Calculated properties

Crystal; Space group; Functional; Result; experiment
KRbO; F-43m; HSE06+BSE; "binding energy E_bind of the lowest momentum-direct exciton 0.696 eV; lowest bright exciton energy 2.705 eV; onset energy of strong light absorption (abs. coeff. 10/μm) 2.554 eV; reflectivity R(λ = 589 nm) 13.54 %; refractive index at 589 nm 2.165"; -
InAlO2Cl2; Pmm2; HSE06+BSE; "binding energy E_bind of the lowest momentum-direct exciton 0.837 eV; lowest bright exciton energy 4.362 eV; real part of the complex refractive index at 589 nm with excitonic effects 1.909"; -
BaC2; C2/c; HSE06+BSE; binding energy E_bind of the lowest momentum-direct exciton 0.650 eV; -
rock-salt CaO; Fm-3m; HSE06+BSE; "binding energy E_bind of the lowest momentum-direct exciton 0.488 eV; lowest bright exciton energy 5.144 eV; real part of the complex refractive index at 589 nm with excitonic effects 2.043"; refractive index 1.838 (lime, at 589 nm)